DFT results

1. MgGe2O3 in P4mm: DFT (LDA) hole effective mass (harmonic mean over directions) 1.181 m_0
2. ordered In0.25Ga0.75Se0.5S0.5 in P3m1: PBE+D3(BJ) hole effective mass (harmonic mean over directions) 0.296 m_0